DFT results

Compound; Symmetry; Case; Theory; G-modulus [GPa]; E-modulus [GPa]
tetragonal SnCuNi4CsS2; P4/mmm, tetragonal; -; r2SCAN+rVV10; 37; 96
monoclinic BeCsSi3P5; C2/c, monoclinic; -; r2SCAN+rVV10; 35; 87
YTiNi2; Amm2; no spin; DFT-r2SCAN; 22.6; 62.5
orthorhombic Ag2CaSiS4; I222, orthorhombic; -; r2SCAN+rVV10; 16; 43
tetragonal AlBeMgAgTe4; I-4, tetragonal; -; r2SCAN+rVV10; 20; 53
hexagonal ZnKAs; P63/mmc, hexagonal; -; r2SCAN+rVV10; 28; 67
hexagonal Al4CoSr; P6/mmm, hexagonal; -; DFT-r2SCAN; 49; 116
orthorhombic CoErSi; Pnma, orthorhombic; -; DFT-r2SCAN; 68; 168
monoclinic NbNa2SbO6; P21/c, monoclinic; -; DFT-r2SCAN; 104; 251
trigonal Sn2AlLiF12; P-31c, trigonal; -; DFT-r2SCAN; 31; 71
monoclinic PdLa2Ge; P21/m, monoclinic; -; DFT-r2SCAN; 24; 63
orthorhombic Sc3SbTe2; Immm, orthorhombic; -; r2SCAN+rVV10; 38; 96